Calculated properties

B3LYP-D4/C-PCM with 12 explicit outer waters run on aqueous-phase [Mo(OH)3(H2O)3], S = 3/2 state in an octahedral environment finished: average molybdenum–hydroxide bond distance = 2.080 Å, mean Mo–O(H2O) bond length = 2.219 Å, average hydrogen-bond number ⟨N_HB⟩ (donor: solute, acceptor: outer waters) = 8.7, average number of H-bonds accepted from outer-shell waters = 6